Cl3K2Na [I4/mmm] was studied in RPA@r²SCAN, where its formation energy equals -2.2 eV/atom.
ordered PbS0.4Se0.6 [Immm] was studied in DFT-HSE06, where its formation energy equals -0.6 eV/atom.
Within DFT-PBEsol, BaMgCO3F2 [P63/m] is found to have a formation energy of -2.8 eV/atom.
Al2BInSb4 [R3m] was studied in DFT-PBEsol, where its formation energy equals 0.2 eV/atom.